## Hf3TaNi2 (space group Fmm2), neutral Hf vacancy (next to 7 Hf, 4 Ni and 4 Ta), 36-atom cell, from the pure elements
PBEsol results
formation energy E_f: 2.2 eV

## rhombohedral Mg6In8Ga (space group #148)
PET-MAD-S 1.6 (machine-learned potential) results
B0: 41 GPa